- monoclinic HfO2, zirconium at the hafnium position neighboring silicon at the hafnium position, charge -1, spin 1/2, about C1 symmetry, nucleus: O with 1 Si at 1.67 Å and 2 Hf at 2.11 to 2.19 Å, 1.67 Å from the atom with the most spin: HSE06 spin-up minus spin-down p occupation in the atom's PAW sphere 0.036 electrons
- amorphous In-Zn-O with In:Zn = 1:2, Zn atom (bonded to 5 O; 3.71 Å from the defect) at interstitial H (charge +1; as a hydroxyl; nearest metals Zn at 2.3 Å, Zn at 2.5 Å, In at 2.7 Å, In at 2.7 Å and In at 2.7 Å): HSE06 on r2SCAN geometries (remark: such values missed their lab check; a learned potential made the glass) ⁶⁷Zn NMR quadrupolar coupling parameter C_Q -16.2 MHz
- wurtzite AlN [P63mc], Sc on Al's site next to Si on Al's site, charge 0, spin 1/2, about C1 symmetry, nucleus: Sc with 4 N at 2.05 to 2.13 Å, part of the defect and with the most spin: r2SCAN on HSE06 geometries site spin magnetisation (Voronoi-cell integration) 0.345 electrons
- Si(100)-(2×1), with one H on each dimer atom, surface Si atom (bonded to H and 2 Si, and to N of the adsorbate; 0.1 Å above the adsorbate-free surface's top heavy atom) beside intact adsorbed NH2, coverage 0.85 per nm²: r2SCAN on r2SCAN+rVV10 geometries (remark: at best metastable, as a reacted form is lower; a bond of the surface opens) net Bader charge of the silicon atom in the ground state 1.48 e, Bader atomic charge q(Si) in the core-hole final state, hole charge counted 0.36 e